First-principles data

initially bare Si0.5Ge0.5(100), with buckled dimers (p(2×2)), after adsorbing 3.3 Br per nm², removal of one surface atom as SiBr(g), 1.23 nm² slab cell by r²SCAN+rVV10 (remark: not checked against measurements; an upper bound; one random arrangement of the alloy) => removal energy at the easiest site found, with any ligands taken from the surface 4.87 eV
F/Ge(100), coverage 1.6 F nm⁻², adsorbed on the clean p(2×2) buckled-dimer reconstruction, removal of one surface atom as GeF2(g), 1.28 nm² slab cell by r²SCAN+rVV10 (remark: not checked against measurements; an upper bound) => removal energy at the easiest site found, with any ligands taken from the surface 3.29 eV